WC run on Al4AuCa2Pt5 (space group Cmmm), +0.75% uniaxial strain along [001] finished: strain energy per atom = 0.713 meV per atom, axial stress under uniaxial loading (tensile positive) = 1.596 GPa
PET-OMat-S (machine-learned potential) run on ordered Mg0.25Zn0.75O (space group P-4m2), +1% biaxial strain in the (001) plane finished: strain energy per atom = 0.834 meV per atom, average in-plane stress (tensile positive) = 1.077 GPa
r2SCAN+D3(BJ) run on FScSe (space group C2/m), +2.25% biaxial strain in the (001) plane finished: strain energy per atom = 7.168 meV per atom, average in-plane stress (tensile positive) = 2.852 GPa
PET-MAD-S 1.6 (machine-learned potential) run on copper germanium telluride (Cu2GeTe3) (space group Imm2), -2% biaxial strain in the (010) plane finished: strain energy per atom = 6.609 meV per atom, average in-plane stress (tensile positive) = -1.994 GPa
MACE-MPA-0 (machine-learned potential) run on LiPtScSn (space group F-43m), +1% biaxial strain in the (001) plane finished: strain energy per atom = 1.120 meV per atom, average in-plane stress (tensile positive) = 1.048 GPa
r²SCAN run on Sc2CS (space group R3m), +2% biaxial strain in the (0001) plane finished: strain energy per atom = 11.31 meV per atom, average in-plane stress (tensile positive) = 5.816 GPa
GGA-PBEsol run on chalcopyrite zinc tin arsenide, -1% biaxial strain in the (001) plane finished: strain energy per atom = 1.401 meV per atom, average in-plane stress (tensile positive) = -0.916 GPa
DFT-LDA run on AsMg2P3Sn2 (space group C2), +0.75% biaxial strain in the (001) plane finished: strain energy per atom = 0.805 meV per atom, average in-plane stress (tensile positive) = 0.677 GPa